With r2SCAN meta-GGA, we obtain for Mo_{Zr} in Zr3Ti3Sn2Si [P-62m] (1 in every 9 substituted) an a-axis lattice constant of 7.276 Å, a lattice parameter c of 3.831 Å, an average nearest-neighbor distance at the 11-coordinate dopant site of 3.028 Å and a relative change in volume per atom of -1.788 %. With r2SCAN meta-GGA, we obtain for V substituting for Ge in rutile GeO2 [P42/mnm] (1 in 8) an a-axis lattice constant of 4.413 Å, a lattice parameter c of 2.887 Å, an average nearest-neighbor distance at the 6-coordinate dopant site of 1.914 Å and a relative change in volume per atom of 0.684 %. Calculations on VNi5 [Cmmm] with r2SCAN meta-GGA yield an a-axis lattice constant of 3.499 Å, a unit cell dimension b of 10.40 Å, a lattice parameter c of 3.530 Å, a crystal density of 8.905 g/cm^3, a ⟨d_NN⟩ of 2.446 Å and a min. internuclear distance of 2.437 Å. With r2SCAN meta-GGA, we obtain for Ga_{Zn} (site 1 of 4) in BeZn4S5 [R3m] (1 in every 12 substituted) an a-axis lattice constant of 3.745 Å, a lattice parameter c of 46.52 Å, an average nearest-neighbor distance at the 4-coordinate dopant site of 2.453 Å and a relative change in volume per atom of 1.475 %. Calculations on Cu substituting for B (6-fold site) in MgB4 [Pnma] (1 in 32) with r2SCAN meta-GGA yield an a-axis lattice constant of 5.488 Å, a unit cell dimension b of 4.406 Å, a lattice parameter c of 7.568 Å, an average nearest-neighbor distance at the 6-coordinate dopant site of 2.051 Å and a relative change in volume per atom of 2.941 %. With r2SCAN meta-GGA, we obtain for N_{O} (4-fold site) in Zr3TiO8 [P-43m] (doped with 12.5% nitrogen) an a-axis lattice constant of 5.099 Å, an average distance from the dopant site to its nearest neighbor of 1.892 Å and a relative change in volume per atom of 1.251 %. With GGA-PBEsol, we obtain for Mn_{Co} in Mg4Co [C2/c] (1 in every 6 substituted) an a-axis lattice constant of 7.873 Å, a unit cell dimension b of 12.69 Å, a lattice parameter c of 5.139 Å, an average nearest-neighbor distance at the 10-coordinate dopant site of 2.690 Å and a relative change in volume per atom of 0.863 %. Calculations on Ta2Ni3 [P4/nmm] with r2SCAN meta-GGA yield an a-axis lattice constant of 3.143 Å, a lattice parameter c of 13.61 Å, a crystal density of 13.29 g/cm^3, a ⟨d_NN⟩ of 2.575 Å and a min. internuclear distance of 2.573 Å. With r2SCAN meta-GGA, we obtain for Se_{Sb} in Al4As3Sb [I-42m] (1 in every 4 substituted) an a-axis lattice constant of 5.790 Å, a lattice parameter c of 11.46 Å, an average nearest-neighbor distance at the 4-coordinate dopant site of 2.583 Å and a relative change in volume per atom of -1.604 %. Calculations on SrPdP [I41md] with r2SCAN meta-GGA yield an a-axis lattice constant of 4.245 Å and a lattice parameter c of 14.43 Å. Calculations on Zn_{Mo} in Mo3Ir [Pm-3n] (1 in every 24 substituted) with r2SCAN meta-GGA yield an a-axis lattice constant of 4.963 Å, an average nearest-neighbor distance at the 14-coordinate dopant site of 2.861 Å and a relative change in volume per atom of -0.220 %. With GGA-PBEsol, we obtain for Ge substituting for Si in PuSi [Pnma] (12.5% Ge) an a-axis lattice constant of 7.842 Å, a unit cell dimension b of 3.827 Å, a lattice parameter c of 5.630 Å, an average nearest-neighbor distance at the 2-coordinate dopant site of 2.471 Å and a relative change in volume per atom of 0.962 %. With r2SCAN meta-GGA, we obtain for Na substituting for Mg in MgAl2O4 [Cmcm] (1 in 6) an a-axis lattice constant of 2.768 Å, a unit cell dimension b of 9.211 Å, a lattice parameter c of 9.453 Å, an average nearest-neighbor distance at the 6-coordinate dopant site of 2.232 Å and a relative change in volume per atom of 1.038 %. With r2SCAN meta-GGA, we obtain for Ga_{Ni} in nickel(II) orthosilicate [Fd-3m] (1 in every 16 substituted) an a-axis lattice constant of 8.051 Å, an average nearest-neighbor distance at the 6-coordinate dopant site of 1.995 Å and a relative change in volume per atom of 0.337 %. With r2SCAN meta-GGA, we obtain for Cu11Al [P-62m] an a-axis lattice constant of 4.403 Å and a lattice parameter c of 8.325 Å. With r2SCAN meta-GGA, we obtain for SrAuP [Pmmm] an a-axis lattice constant of 4.299 Å, a unit cell dimension b of 4.345 Å and a lattice parameter c of 7.483 Å. Calculations on Pb_{W} (site 2 of 2) in γ-tungstic oxide (1 in every 8 substituted) with GGA-PBEsol yield an a-axis lattice constant of 7.661 Å, a unit cell dimension b of 7.671 Å, a lattice parameter c of 10.81 Å, an average nearest-neighbor distance at the 6-coordinate dopant site of 2.109 Å and a relative change in volume per atom of 3.043 %. Calculations on Bi_{Te} (next to 1 Be and 3 Zn) in Be2HgZnTe4 [P3m1] (1 in every 16 substituted) with r2SCAN meta-GGA yield an a-axis lattice constant of 4.200 Å, a lattice parameter c of 14.22 Å, an average nearest-neighbor distance at the 4-coordinate dopant site of 2.584 Å and a relative change in volume per atom of 0.050 %. With r2SCAN meta-GGA, we obtain for ScCoSn4 [Fmmm] (remark: doubtful: the k-mesh, or the interpolation on it, may be too coarse) an a-axis lattice constant of 9.010 Å and a unit cell dimension b of 9.060 Å. Calculations on BaPt4In6 [P-6m2] with r2SCAN meta-GGA yield an a-axis lattice constant of 7.836 Å and a lattice parameter c of 4.449 Å. Calculations on Si substituting for Ga in NiGaSn [F-43m] (1 in 8) with r2SCAN meta-GGA yield an a-axis lattice constant of 5.899 Å, an average nearest-neighbor distance at the 4-coordinate dopant site of 2.483 Å and a relative change in volume per atom of -0.609 %. Calculations on Mn_{Ti} in Ti2TaNbCo12 [P4/mmm] (1 in every 4 substituted) with GGA-PBEsol yield an a-axis lattice constant of 7.099 Å, a lattice parameter c of 3.538 Å, an average nearest-neighbor distance at the 12-coordinate dopant site of 2.430 Å and a relative change in volume per atom of -1.040 %. With r2SCAN meta-GGA, we obtain for dirubidium rhodizonate [C2/m] an a-axis lattice constant of 12.41 Å, a unit cell dimension b of 8.397 Å and a lattice parameter c of 3.742 Å. Calculations on Ti substituting for Ta (site 2 of 4) in Ta7Mo [P2/m] (1 in 28) with r2SCAN meta-GGA yield an a-axis lattice constant of 2.860 Å, a unit cell dimension b of 9.235 Å, a lattice parameter c of 5.446 Å, an average nearest-neighbor distance at the 8-coordinate dopant site of 2.836 Å and a relative change in volume per atom of -0.193 %.